Computed values

According to r²SCAN+rVV10, wurtz-stannite Ag2HgGeS4 (Pmn21) has a net magnetization of 0.00 Bohr magnetons per atom.

At the DFT (PBE) level, orthorhombic K2NaCuGe4 (Pmmn) shows a net magnetization of 0.00 Bohr magnetons per atom.